Calculated properties

| Compound | Space group | Method | Result |
|---|---|---|---|
| BaGa2HfCl8 | P2/m | r2SCAN+rVV10 | mh at 15° to the (001) plane normal 0.86 m_e; effective mass of holes in the b direction 1.1 m_e; mh at 15° to [100] 3.3 m_e |
| Na6CuF8 | I4/mmm | r²SCAN | valence-band hole effective mass within the ab plane 42 m_e; hole effective mass along the c axis 19 m_e |
| Li2AgPaS4 | P2/m | r²SCAN | hole effective mass at 17° from [10−1] 0.29 m_e; hole effective mass at 15° from [101] 0.96 m_e; effective mass of holes in the b direction 1.3 m_e |
| YCuMgTe3 | P21/m | r2SCAN+rVV10 | effective mass of holes in the b direction 0.15 m_e; effective mass of holes in the a direction 1.6 m_e; out-of-plane hole effective mass (⊥ ab) 2.3 m_e |
| C3H6ClN3O4 | Cmc21 | r2SCAN+rVV10 | effective mass of holes in the a direction 2.4 m_e; hole effective mass along the c axis 43 m_e |
| tetragonal zircon bismuth orthovanadate | I41/amd | r²SCAN | valence-band hole effective mass within the ab plane 1.9 m_e; hole effective mass along the c axis 0.42 m_e |
| Ag2Zn(SCN)4 | C2/c | r²SCAN | hole effective mass mh* at 19° from [001] 5.4 m_e; mh* (19° from a*) 5.8 m_e; effective mass of holes in the b direction 16 m_e |
| FrGaSe2 | C2/c | r2SCAN+rVV10 | hole effective mass at 21° from [101] 1.4 m_e; hole effective mass at 8° from [10−1] 1.6 m_e; effective mass of holes in the b direction 17 m_e |